r²SCAN+SOC run on TaPd9Ga2 (P4/mmm), neutral Ga-on-Ta antisite, 48-atom cell, from the pure elements (remark: doubtful: it includes the strain energy of another functional's geometry) finished: defect formation energy = 0.43 eV
PBEsol run on MgBeZn₂O₄ (I4̄2m, no. 121), neutral zinc vacancy defect, 40-atom cell, from the pure elements finished: defect formation energy = 5.63 eV
AM05 run on NbMo2Si6 (C222), neutral Nb-on-Mo antisite, 36-atom cell, from the pure elements (remark: doubtful: it includes the strain energy of another functional's geometry) finished: defect formation energy = -0.31 eV
r2SCAN run on TaNbSn (I4mm), neutral Nb vacancy, 27-atom cell, from the pure elements finished: defect formation energy = 2.47 eV
LDA run on CsRbPtC₂ (P3m1, no. 156), neutral cesium vacancy defect, 30-atom cell, from the pure elements (remark: doubtful: it includes the strain energy of another functional's geometry) finished: defect formation energy = 2.25 eV
r2SCAN run on ordered Zr₀.₅Ti₀.₅O₂ (I4₁md, no. 109), neutral oxygen vacancy defect (next to 2 Ti and 1 Zr), 36-atom cell, from the pure elements finished: defect formation energy = 6.02 eV
SevenNet-0 (machine-learned potential) run on ScGaAlN₃ (P6₃mc, no. 186), neutral aluminum vacancy defect, 36-atom cell, from the pure elements finished: defect formation energy = 6.46 eV
PBEsol run on Sc₃Ti₂TaN₆ (C2/m, no. 12), neutral scandium vacancy defect (site 2 of 2), 36-atom cell, from the pure elements finished: defect formation energy = 4.14 eV